First-principles data

When a substitutional Ag impurity at the Cr site in Cr3Si (trichromium silicide) (Pm-3n, no. 223) (sublattice concentration 1/24) is calculated with DFT (r2SCAN), the energy of substitution is 3.49 eV. When a substitutional Sb impurity at the Zn site (4-fold site) in HfZn2O4 (Imma, no. 74) (sublattice concentration 1/8) is calculated with DFT (r2SCAN), the energy of substitution is 3.68 eV. When a substitutional Pb impurity at the In site in SnIn2O5 (Cmcm, no. 63) (sublattice concentration 1/8) is calculated with SOGGA11 (remark: doubtful: it includes the strain energy of another functional's geometry), the energy of substitution is 2.10 eV. We ran DFT (r2SCAN) on a substitutional Co impurity at the Pd site in PdCa3Ba (I4mm, no. 107) (sublattice concentration 1/5) and found that its energy of substitution is 2.66 eV.